Computed values

r²SCAN+rVV10 gives tantalum selenide (TaSe₂) (space group C2/m, monoclinic) an effective mass of holes in the b direction of 0.52 m_e, an effective mass of holes at 8° to the bc-plane normal of 0.69 m_e and a hole mass 8° off the c-axis of 5.2 m_e.

DFT-r2SCAN predicts that HfCeGe₂O₈ (space group I4̄m2, tetragonal) has a hole effective mass in the ab plane of 1.2 m_e and a mh* along c of 15 m_e.

r²SCAN+U+rVV10 gives lithium cobalt iodide (Li₂CoI₄) (space group I4̄2m, tetragonal) a hole effective mass in the ab plane of 2.4 m_e and a mh* along c of 2.0 m_e.

DFT-r2SCAN gives rubidium lithium palladium oxide (Rb₂Li₁₄Pd₃O₁₄) (space group Immm, orthorhombic) a m*h,a of 4.0 m_e, an effective mass of holes in the b direction of 5.1 m_e and a mh* along c of 40 m_e.

DFT-r2SCAN gives rubidium gadolinium indium oxide (Rb₂GdInO₄) (space group P3̄m1, trigonal) a hole effective mass in the ab plane of 1.6 m_e.

r²SCAN+rVV10 gives C₁₁H₁₁N₃O (space group P2₁, monoclinic) an effective mass of holes in the b direction of 11 m_e and an effective mass of holes at an angle of 19° to [101] of 24 m_e.

r²SCAN+rVV10 predicts that rubidium cerium scandium selenide (Rb₂CeScSe₄) (space group P2/m, monoclinic) has an effective mass of holes in the b direction of 19 m_e.

r²SCAN+rVV10 predicts that Rb4Ge(P2S6)2 (space group C2/c) has a m*h (∥ [101̄]) of 2.4 m_e, an effective mass of holes at 26° to the bc-plane normal of 6.4 m_e and an effective mass of holes in the b direction of 9.5 m_e.

r²SCAN+U gives Fe4(PO4)3 (space group Cc) a mh* along c of 32 m_e.

r²SCAN+rVV10 predicts that WMo3Te6Se2 (space group P3m1) has a hole effective mass in the ab plane of 0.55 m_e.

DFT-r2SCAN predicts that Ba3P4O13 (space group P1) has a hole effective mass mh* at 19° from [100] of 9.0 m_e and an effective mass of holes at 19° to the ac-plane normal of 32 m_e.

r²SCAN+rVV10 predicts that In2NbBr4Cl2 (space group C2/m) has a hole effective mass mh* at 16° from [100] of 1.1 m_e, an effective mass of holes in the b direction of 3.0 m_e and a hole effective mass at 16° from the c* axis of 3.9 m_e.

r²SCAN+rVV10 gives Cl₅F (space group Cm, monoclinic) an effective mass of holes in the b direction of 2.0 m_e, a hole effective mass at 5° from the c* axis of 5.6 m_e and a hole effective mass mh* at 5° from [100] of 9.2 m_e.

DFT-r2SCAN predicts that lanthanum manganese indium sulfide (LaMnInS₃) (space group Pnma, orthorhombic) has an effective mass of holes in the b direction of 1.5 m_e, a m*h,a of 1.8 m_e and a mh* along c of 6.2 m_e.

DFT-r2SCAN predicts that α-Cu₂BaSe₂ has an effective mass of holes in the b direction of 0.28 m_e, a mh* along c of 1.4 m_e and a m*h,a of 1.7 m_e.

r²SCAN+rVV10 predicts that GdH₂Cl (space group R3̄m, rhombohedral) has a hole effective mass in the ab plane of 0.24 m_e.

r²SCAN+rVV10 gives Fr2GeP2 (space group Ibam) a mh* along c of 0.67 m_e, an effective mass of holes in the b direction of 1.6 m_e and a m*h,a of 1.6 m_e.

r²SCAN+U+rVV10 gives lead vanadium iodide (PbVI₄) (space group C2/m, monoclinic) a hole effective mass at 11° from the c* axis of 1.4 m_e, a hole effective mass mh* at 11° from [100] of 1.7 m_e and an effective mass of holes in the b direction of 2.0 m_e.

DFT-r2SCAN predicts that RbErSeO₃Cl₂ (space group P2₁/c, monoclinic) has a hole effective mass mh* at 4° from [100] of 11 m_e, an effective mass of holes in the b direction of 13 m_e and a hole effective mass at 4° from the c* axis of 21 m_e.

r²SCAN+rVV10 gives Li₃SbSe₄ (space group I4̄2m, tetragonal) a hole effective mass in the ab plane of 1.3 m_e and a mh* along c of 1.0 m_e.

r²SCAN+rVV10 predicts that NaZnCl3 (space group C2/c) has a m*h,a of 5.2 m_e, an effective mass of holes in the b direction of 12 m_e and an effective mass of holes along c* of 24 m_e.

r²SCAN+rVV10 gives C₁₆H₁₂BClN₂ (space group P2₁, monoclinic) a m*h,a of 1.2 m_e.

r²SCAN+rVV10 predicts that Cd₂As₃I (space group C2/c, monoclinic) has a hole effective mass at 5° from the c* axis of 0.41 m_e, a hole effective mass mh* at 5° from [100] of 0.85 m_e and an effective mass of holes in the b direction of 1.1 m_e.

r²SCAN+U predicts that strontium lanthanum vanadium oxide (SrLaVO₄) (space group Cc, monoclinic) has an effective mass of holes at an angle of 2° to [101] of 2.0 m_e, an effective mass of holes at an angle of 2° to [101̄] of 3.6 m_e and an effective mass of holes in the b direction of 34 m_e.

r²SCAN+rVV10 gives MnOSe (space group Pnma, orthorhombic) an effective mass of holes in the b direction of 0.18 m_e and a m*h,a of 35 m_e.

DFT-r2SCAN gives bismuth indium oxide (BiInO₃) (space group Pcca, orthorhombic) a m*h,a of 1.4 m_e, an effective mass of holes in the b direction of 2.2 m_e and a mh* along c of 5.5 m_e.

DFT-r2SCAN predicts that potassium yttrium fluoride (KYF₄) (space group P3₁, trigonal) has a mh* along c of 34 m_e.

r²SCAN+rVV10 predicts that mercury cadmium telluride (HgCd₄Te₅) (space group R3m, rhombohedral) has a hole effective mass in the ab plane of 0.54 m_e and a mh* along c of 4.0 m_e.

DFT-r2SCAN gives BiAg₂SbSe₄ (space group Imma, orthorhombic) a mh* along c of 0.19 m_e, an effective mass of holes in the b direction of 0.67 m_e and a m*h,a of 0.87 m_e.

DFT-r2SCAN predicts that LiSi₂BO₆ (space group P2₁, monoclinic) has an effective mass of holes at an angle of 25° to [101] of 20 m_e, an effective mass of holes in the b direction of 21 m_e and an effective mass of holes at an angle of 24° to [101̄] of 48 m_e.

r²SCAN+rVV10 gives PtN₂Se₂ (space group C2/m, monoclinic) a m*h,a of 2.8 m_e and an effective mass of holes in the b direction of 3.1 m_e.

DFT-r2SCAN predicts that Ca₂PF (space group Pmmn, orthorhombic) has a m*h,a of 0.17 m_e and an effective mass of holes in the b direction of 1.9 m_e.